First-principles data

At the DFT-PBEsol level, MgGa2SiN4 (space group Pmn21, no. 31) shows a volume of 11.0 Å³/atom.

According to r²SCAN+U, In2V2O7 (space group Fd-3m) has a largest atomic moment of 0.82 μB, a magnetisation of 0.20 T and a lead of parallel spins over the best other order of 3 meV per magnetic atom.